First-principles data

According to r2SCAN+rVV10, a zero-bias junction of FE Hf$_{0.5}$Zr$_{0.5}$O$_2$(001) (Pca2_1) with O-terminated IrO$_2$(100) on both sides (8 cation planes thick, ordered alloy, rutile IrO2 strained to fit the film, abrupt single-domain model, polarization counted from cubic fluorite, with 1/2 O removed for each outermost cation at its top interface, polarized away from the top interface, at the interface that the polarization points away from) (remark: not checked against measurements; the film reconstructed here) has a number of contacts per unit area between film Zr and electrode Ir atoms of 8.8 per nm², a shortest contact distance between film Zr and electrode Ir atoms of 2.81 Å and an average Zr(film)–Ir(electrode) contact distance of 3.25 Å.